Simulation summary

Formula	Case	Method	Remark	E_th (thermochemical, 0 K) [eV]
MoFCl3⁺ + Cl + 2e⁻ channel in electron ionization of gaseous MoFCl4	-	PBE0-D3(BJ)//ωB97X-D3(BJ)	not checked against measurements	11.05
the gas-phase dissociative ionization e⁻ + Mo(CO)3(CNMe) → Mo(CO)3⁺ + CNMe + 2 e⁻	CNMe: methyl isocyanide	ωB97M-V//ωB97X-D3(BJ)	not checked against measurements; far from the other functionals	9.37